Simulation summary

tetragonal Cu6TaNbS8 in P-4m2, n-type carriers
functional: r2SCAN with spin–orbit coupling
Seebeck coefficient at 600 K and a carrier concentration of 1e+18 cm⁻³: -689 μV K⁻¹
Seebeck coefficient at 600 K and a carrier concentration of 1e+19 cm⁻³: -491 μV K⁻¹
Seebeck coefficient at 600 K and a carrier concentration of 1e+20 cm⁻³: -298 μV K⁻¹
Seebeck coefficient at 600 K and a carrier concentration of 1e+21 cm⁻³: -120 μV K⁻¹

monoclinic Zr3O3N2 in Cm, p-type carriers
functional: HSE06 with spin–orbit coupling
Seebeck coefficient at 600 K and a carrier concentration of 1e+18 cm⁻³: 762 μV K⁻¹
Seebeck coefficient at 600 K and a carrier concentration of 1e+19 cm⁻³: 563 μV K⁻¹
Seebeck coefficient at 600 K and a carrier concentration of 1e+20 cm⁻³: 365 μV K⁻¹
Seebeck coefficient at 600 K and a carrier concentration of 1e+21 cm⁻³: 167 μV K⁻¹

monoclinic Hf3N4 in C2/m, p-type carriers
functional: HSE06 with spin–orbit coupling
Seebeck coefficient at 600 K and a carrier concentration of 1e+18 cm⁻³: 678 μV K⁻¹
Seebeck coefficient at 600 K and a carrier concentration of 1e+19 cm⁻³: 480 μV K⁻¹
Seebeck coefficient at 600 K and a carrier concentration of 1e+20 cm⁻³: 284 μV K⁻¹
Seebeck coefficient at 600 K and a carrier concentration of 1e+21 cm⁻³: 117 μV K⁻¹

monoclinic CdAl4O7 in C2/c, p-type carriers
functional: r2SCAN with spin–orbit coupling
Seebeck coefficient at 600 K and a carrier concentration of 1e+18 cm⁻³: 721 μV K⁻¹
Seebeck coefficient at 600 K and a carrier concentration of 1e+19 cm⁻³: 522 μV K⁻¹
Seebeck coefficient at 600 K and a carrier concentration of 1e+20 cm⁻³: 323 μV K⁻¹
Seebeck coefficient at 600 K and a carrier concentration of 1e+21 cm⁻³: 111 μV K⁻¹

monoclinic BiInS3 in P21/m, n-type carriers
functional: r2SCAN with spin–orbit coupling
remark: The undoped crystal's own electrons and holes change the coefficient by 10 μV/K or more up to 10¹⁸ per cm³ at 900 K, and the second set's often at heavier doping and lower temperature too. Those values hang on the gap, and on giving electrons and holes the same relaxation time. r2SCAN usually makes a gap too narrow. HSE06 gives these bands a gap of 1.39 eV
Seebeck coefficient at 600 K and a carrier concentration of 1e+18 cm⁻³: -515 μV K⁻¹
Seebeck coefficient at 600 K and a carrier concentration of 1e+19 cm⁻³: -320 μV K⁻¹
Seebeck coefficient at 600 K and a carrier concentration of 1e+20 cm⁻³: -150 μV K⁻¹
Seebeck coefficient at 600 K and a carrier concentration of 1e+21 cm⁻³: -39 μV K⁻¹

Cd2ZnTe2Se in Cmc21, holes
functional: r2SCAN with spin–orbit coupling
Seebeck coefficient at 600 K and a carrier concentration of 1e+18 cm⁻³: 558 μV K⁻¹
Seebeck coefficient at 600 K and a carrier concentration of 1e+19 cm⁻³: 364 μV K⁻¹
Seebeck coefficient at 600 K and a carrier concentration of 1e+20 cm⁻³: 193 μV K⁻¹
Seebeck coefficient at 600 K and a carrier concentration of 1e+21 cm⁻³: 63 μV K⁻¹

triclinic Li2W2O7 in P-1, p-type carriers
functional: r2SCAN with spin–orbit coupling
remark: The holes are so heavy that they may hop rather than move in bands, which the calculation assumes
Seebeck coefficient at 600 K and a carrier concentration of 1e+18 cm⁻³: 807 μV K⁻¹
Seebeck coefficient at 600 K and a carrier concentration of 1e+19 cm⁻³: 608 μV K⁻¹
Seebeck coefficient at 600 K and a carrier concentration of 1e+20 cm⁻³: 410 μV K⁻¹
Seebeck coefficient at 600 K and a carrier concentration of 1e+21 cm⁻³: 212 μV K⁻¹

triclinic Ca2P2O7·2H2O, p-type carriers
functional: HSE06 with spin–orbit coupling
remark: The holes are so heavy that they may hop rather than move in bands, which the calculation assumes
Seebeck coefficient at 600 K and a carrier concentration of 1e+18 cm⁻³: 800 μV K⁻¹
Seebeck coefficient at 600 K and a carrier concentration of 1e+19 cm⁻³: 602 μV K⁻¹
Seebeck coefficient at 600 K and a carrier concentration of 1e+20 cm⁻³: 404 μV K⁻¹
Seebeck coefficient at 600 K and a carrier concentration of 1e+21 cm⁻³: 204 μV K⁻¹

C2H9NO6P2 in P-1, holes
functional: HSE06 with spin–orbit coupling
Seebeck coefficient at 600 K and a carrier concentration of 1e+18 cm⁻³: 744 μV K⁻¹
Seebeck coefficient at 600 K and a carrier concentration of 1e+19 cm⁻³: 546 μV K⁻¹
Seebeck coefficient at 600 K and a carrier concentration of 1e+20 cm⁻³: 348 μV K⁻¹
Seebeck coefficient at 600 K and a carrier concentration of 1e+21 cm⁻³: 153 μV K⁻¹

rhombohedral Sc3IrO6 in R-3, n-type carriers
functional: r2SCAN with spin–orbit coupling
Seebeck coefficient at 600 K and a carrier concentration of 1e+18 cm⁻³: -803 μV K⁻¹
Seebeck coefficient at 600 K and a carrier concentration of 1e+19 cm⁻³: -605 μV K⁻¹
Seebeck coefficient at 600 K and a carrier concentration of 1e+20 cm⁻³: -406 μV K⁻¹
Seebeck coefficient at 600 K and a carrier concentration of 1e+21 cm⁻³: -207 μV K⁻¹

wurtzite CuI in P63mc, electrons
functional: r2SCAN with spin–orbit coupling
Seebeck coefficient at 600 K and a carrier concentration of 1e+18 cm⁻³: -368 μV K⁻¹
Seebeck coefficient at 600 K and a carrier concentration of 1e+19 cm⁻³: -182 μV K⁻¹
Seebeck coefficient at 600 K and a carrier concentration of 1e+20 cm⁻³: -58 μV K⁻¹

cuprostibite (Cu2Sb), n-type carriers
functional: r2SCAN with spin–orbit coupling
remark: The undoped crystal's own electrons and holes change the coefficient by 10 μV/K or more up to 10²¹ per cm³ at 300 K, up to 10²¹ at 600 K and up to 10²¹ at 900 K, and the second set's often at heavier doping and lower temperature too. Those values, of which some even have their sign reversed, hang on the overlap, and on giving electrons and holes the same relaxation time. r2SCAN can close a real gap
Seebeck coefficient at 600 K and a carrier concentration of 1e+18 cm⁻³: 3 μV K⁻¹
Seebeck coefficient at 600 K and a carrier concentration of 1e+19 cm⁻³: 3 μV K⁻¹
Seebeck coefficient at 600 K and a carrier concentration of 1e+20 cm⁻³: 3 μV K⁻¹
Seebeck coefficient at 600 K and a carrier concentration of 1e+21 cm⁻³: 4 μV K⁻¹

triclinic SrBi6O4(PO4)4 in P-1, n-type carriers
functional: HSE06 with spin–orbit coupling
Seebeck coefficient at 600 K and a carrier concentration of 1e+18 cm⁻³: -726 μV K⁻¹
Seebeck coefficient at 600 K and a carrier concentration of 1e+19 cm⁻³: -527 μV K⁻¹
Seebeck coefficient at 600 K and a carrier concentration of 1e+20 cm⁻³: -329 μV K⁻¹
Seebeck coefficient at 600 K and a carrier concentration of 1e+21 cm⁻³: -127 μV K⁻¹

trigonal Cu2ScInO4 in P-3m1, n-type carriers
functional: HSE06 with spin–orbit coupling
Seebeck coefficient at 600 K and a carrier concentration of 1e+18 cm⁻³: -511 μV K⁻¹
Seebeck coefficient at 600 K and a carrier concentration of 1e+19 cm⁻³: -316 μV K⁻¹
Seebeck coefficient at 600 K and a carrier concentration of 1e+20 cm⁻³: -137 μV K⁻¹

Ca4SeS3 in P4/mmm, holes
functional: r2SCAN with spin–orbit coupling
Seebeck coefficient at 600 K and a carrier concentration of 1e+18 cm⁻³: 591 μV K⁻¹
Seebeck coefficient at 600 K and a carrier concentration of 1e+19 cm⁻³: 395 μV K⁻¹
Seebeck coefficient at 600 K and a carrier concentration of 1e+20 cm⁻³: 210 μV K⁻¹
Seebeck coefficient at 600 K and a carrier concentration of 1e+21 cm⁻³: 80 μV K⁻¹

monoclinic MgAl2Te2Se2 in C2, p-type carriers
functional: r2SCAN with spin–orbit coupling
Seebeck coefficient at 600 K and a carrier concentration of 1e+18 cm⁻³: 696 μV K⁻¹
Seebeck coefficient at 600 K and a carrier concentration of 1e+19 cm⁻³: 498 μV K⁻¹
Seebeck coefficient at 600 K and a carrier concentration of 1e+20 cm⁻³: 304 μV K⁻¹
Seebeck coefficient at 600 K and a carrier concentration of 1e+21 cm⁻³: 120 μV K⁻¹

orthorhombic ZnBeTe2 in Pmn21, p-type carriers
functional: HSE06 with spin–orbit coupling
Seebeck coefficient at 600 K and a carrier concentration of 1e+18 cm⁻³: 491 μV K⁻¹
Seebeck coefficient at 600 K and a carrier concentration of 1e+19 cm⁻³: 299 μV K⁻¹
Seebeck coefficient at 600 K and a carrier concentration of 1e+20 cm⁻³: 144 μV K⁻¹
Seebeck coefficient at 600 K and a carrier concentration of 1e+21 cm⁻³: 52 μV K⁻¹

tetragonal Zn4TeSe2S in I-42m, n-type carriers
functional: HSE06 with spin–orbit coupling
Seebeck coefficient at 600 K and a carrier concentration of 1e+18 cm⁻³: -340 μV K⁻¹
Seebeck coefficient at 600 K and a carrier concentration of 1e+19 cm⁻³: -158 μV K⁻¹
Seebeck coefficient at 600 K and a carrier concentration of 1e+20 cm⁻³: -47 μV K⁻¹

cubic LaInF6 in Fm-3m, p-type carriers
functional: r2SCAN with spin–orbit coupling
Seebeck coefficient at 600 K and a carrier concentration of 1e+18 cm⁻³: 799 μV K⁻¹
Seebeck coefficient at 600 K and a carrier concentration of 1e+19 cm⁻³: 601 μV K⁻¹
Seebeck coefficient at 600 K and a carrier concentration of 1e+20 cm⁻³: 403 μV K⁻¹
Seebeck coefficient at 600 K and a carrier concentration of 1e+21 cm⁻³: 209 μV K⁻¹

cubic DyCu4In in F-43m, p-type carriers
functional: HSE06
Seebeck coefficient at 600 K and a carrier concentration of 1e+18 cm⁻³: 22 μV K⁻¹
Seebeck coefficient at 600 K and a carrier concentration of 1e+19 cm⁻³: 27 μV K⁻¹
Seebeck coefficient at 600 K and a carrier concentration of 1e+20 cm⁻³: 66 μV K⁻¹
Seebeck coefficient at 600 K and a carrier concentration of 1e+21 cm⁻³: 125 μV K⁻¹

tetragonal NaLiS in P4/nmm, p-type carriers
functional: r2SCAN with spin–orbit coupling
Seebeck coefficient at 600 K and a carrier concentration of 1e+18 cm⁻³: 762 μV K⁻¹
Seebeck coefficient at 600 K and a carrier concentration of 1e+19 cm⁻³: 564 μV K⁻¹
Seebeck coefficient at 600 K and a carrier concentration of 1e+20 cm⁻³: 367 μV K⁻¹
Seebeck coefficient at 600 K and a carrier concentration of 1e+21 cm⁻³: 178 μV K⁻¹

trigonal BaCa(SO4)2 in P-3m1, n-type carriers
functional: r2SCAN with spin–orbit coupling
Seebeck coefficient at 600 K and a carrier concentration of 1e+18 cm⁻³: -534 μV K⁻¹
Seebeck coefficient at 600 K and a carrier concentration of 1e+19 cm⁻³: -337 μV K⁻¹
Seebeck coefficient at 600 K and a carrier concentration of 1e+20 cm⁻³: -155 μV K⁻¹
Seebeck coefficient at 600 K and a carrier concentration of 1e+21 cm⁻³: -40 μV K⁻¹

rhombohedral Bi6GeSe10 in R-3m, n-type carriers
functional: HSE06 with spin–orbit coupling
Seebeck coefficient at 600 K and a carrier concentration of 1e+18 cm⁻³: -168 μV K⁻¹
Seebeck coefficient at 600 K and a carrier concentration of 1e+19 cm⁻³: -165 μV K⁻¹
Seebeck coefficient at 600 K and a carrier concentration of 1e+20 cm⁻³: -77 μV K⁻¹

alpha-Zr(SO4)2, n-type carriers
functional: r2SCAN with spin–orbit coupling
Seebeck coefficient at 600 K and a carrier concentration of 1e+18 cm⁻³: -736 μV K⁻¹
Seebeck coefficient at 600 K and a carrier concentration of 1e+19 cm⁻³: -537 μV K⁻¹
Seebeck coefficient at 600 K and a carrier concentration of 1e+20 cm⁻³: -339 μV K⁻¹
Seebeck coefficient at 600 K and a carrier concentration of 1e+21 cm⁻³: -143 μV K⁻¹

kesterite Ag2ZnSnS4, p-type carriers
functional: HSE06 with spin–orbit coupling
Seebeck coefficient at 600 K and a carrier concentration of 1e+18 cm⁻³: 650 μV K⁻¹
Seebeck coefficient at 600 K and a carrier concentration of 1e+19 cm⁻³: 453 μV K⁻¹
Seebeck coefficient at 600 K and a carrier concentration of 1e+20 cm⁻³: 268 μV K⁻¹
Seebeck coefficient at 600 K and a carrier concentration of 1e+21 cm⁻³: 123 μV K⁻¹

hexagonal YAuSn in P63mc, n-type carriers
functional: r2SCAN with spin–orbit coupling
remark: The undoped crystal's own electrons and holes change the coefficient by 10 μV/K or more up to 10²¹ per cm³ at 300 K, up to 10²¹ at 600 K and up to 10²¹ at 900 K, and the second set's often at heavier doping and lower temperature too. Those values hang on the overlap, and on giving electrons and holes the same relaxation time. r2SCAN can close a real gap. HSE06 gives these bands no gap
Seebeck coefficient at 600 K and a carrier concentration of 1e+18 cm⁻³: -20 μV K⁻¹
Seebeck coefficient at 600 K and a carrier concentration of 1e+19 cm⁻³: -21 μV K⁻¹
Seebeck coefficient at 600 K and a carrier concentration of 1e+20 cm⁻³: -27 μV K⁻¹
Seebeck coefficient at 600 K and a carrier concentration of 1e+21 cm⁻³: -52 μV K⁻¹

tetragonal Tm2CdGe2 in P4/mbm, p-type carriers
functional: r2SCAN with spin–orbit coupling
remark: The undoped crystal's own electrons and holes change the coefficient by 10 μV/K or more up to 10²¹ per cm³ at 300 K, up to 10²¹ at 600 K and up to 10²¹ at 900 K, and the second set's often at heavier doping and lower temperature too. Those values, of which some even have their sign reversed, hang on the overlap, and on giving electrons and holes the same relaxation time. r2SCAN can close a real gap. In the DFT code and without spin-orbit coupling, HSE06 gives these bands no gap
Seebeck coefficient at 600 K and a carrier concentration of 1e+18 cm⁻³: 3 μV K⁻¹
Seebeck coefficient at 600 K and a carrier concentration of 1e+19 cm⁻³: 3 μV K⁻¹
Seebeck coefficient at 600 K and a carrier concentration of 1e+20 cm⁻³: 2 μV K⁻¹
Seebeck coefficient at 600 K and a carrier concentration of 1e+21 cm⁻³: 4 μV K⁻¹

orthorhombic Sr2Ge in Pnma, n-type carriers
functional: r2SCAN with spin–orbit coupling
remark: The undoped crystal's own electrons and holes change the coefficient by 10 μV/K or more up to 10¹⁹ per cm³ at 900 K, and the second set's often at heavier doping and lower temperature too. Those values hang on the gap, and on giving electrons and holes the same relaxation time. r2SCAN usually makes a gap too narrow. HSE06 gives these bands a gap of 0.82 eV
Seebeck coefficient at 600 K and a carrier concentration of 1e+18 cm⁻³: -449 μV K⁻¹
Seebeck coefficient at 600 K and a carrier concentration of 1e+19 cm⁻³: -261 μV K⁻¹
Seebeck coefficient at 600 K and a carrier concentration of 1e+20 cm⁻³: -113 μV K⁻¹
Seebeck coefficient at 600 K and a carrier concentration of 1e+21 cm⁻³: -84 μV K⁻¹

orthorhombic ErSeI in Pmmn, p-type carriers
functional: r2SCAN with spin–orbit coupling
Seebeck coefficient at 600 K and a carrier concentration of 1e+18 cm⁻³: 599 μV K⁻¹
Seebeck coefficient at 600 K and a carrier concentration of 1e+19 cm⁻³: 405 μV K⁻¹
Seebeck coefficient at 600 K and a carrier concentration of 1e+20 cm⁻³: 234 μV K⁻¹
Seebeck coefficient at 600 K and a carrier concentration of 1e+21 cm⁻³: 99 μV K⁻¹

cubic SrIrP in P213, n-type carriers
functional: HSE06 with spin–orbit coupling
Seebeck coefficient at 600 K and a carrier concentration of 1e+18 cm⁻³: 8 μV K⁻¹
Seebeck coefficient at 600 K and a carrier concentration of 1e+19 cm⁻³: 8 μV K⁻¹
Seebeck coefficient at 600 K and a carrier concentration of 1e+20 cm⁻³: 8 μV K⁻¹
Seebeck coefficient at 600 K and a carrier concentration of 1e+21 cm⁻³: 5 μV K⁻¹

monoclinic Sr3Al2As4 in C2/c, n-type carriers
functional: r2SCAN with spin–orbit coupling
Seebeck coefficient at 600 K and a carrier concentration of 1e+18 cm⁻³: -626 μV K⁻¹
Seebeck coefficient at 600 K and a carrier concentration of 1e+19 cm⁻³: -430 μV K⁻¹
Seebeck coefficient at 600 K and a carrier concentration of 1e+20 cm⁻³: -246 μV K⁻¹
Seebeck coefficient at 600 K and a carrier concentration of 1e+21 cm⁻³: -107 μV K⁻¹

tetragonal CsAgCl2, n-type carriers
functional: r2SCAN with spin–orbit coupling
Seebeck coefficient at 600 K and a carrier concentration of 1e+18 cm⁻³: -456 μV K⁻¹
Seebeck coefficient at 600 K and a carrier concentration of 1e+19 cm⁻³: -262 μV K⁻¹
Seebeck coefficient at 600 K and a carrier concentration of 1e+20 cm⁻³: -99 μV K⁻¹